Calculated properties

## H-terminated Si(100)-(2×1) (one H per dimer atom), surface Si atom (bonded to H and 2 Si, and to Si of the adsorbate; 0.6 Å above the adsorbate-free surface's top heavy atom) beside reacted SiCl2 (inserted into a surface Si-Si bond), coverage 0.85 × 10¹⁴ cm⁻²
HSE06 ΔSCF on r2SCAN+rVV10 geometries results
remark: its lab check passed, but had no case like this; other products may be lower
Si 2p3/2 core ionization energy (relative to the vacuum level of the surface with no adsorbate, calibrated using one experimental peak): 104.08 eV
ΔBE(Si 2p3/2) vs. the substrate peak: 0.17 eV

## α-cristobalite SiO2(101) with 4.9 NH2 per nm², Si atom (in C3H9Si; bonded to 3 C, and to N of the surface) of the adsorbed product of the step N-H* + SiMe3(NMe2) → N-SiMe3* + HNMe2, coverage 0.61 per nm²
HSE06 ΔSCF on r2SCAN+rVV10 geometries results
remark: its lab check passed, but had no case like this; one of several forms of this termination; the surface is metastable, as it has a lower form; the product may have lower forms
Si 2p3/2 core ionization energy (relative to the vacuum level of the surface with no adsorbate, calibrated using one experimental peak): 105.00 eV
ΔBE(Si 2p3/2) vs. the substrate peak: -2.04 eV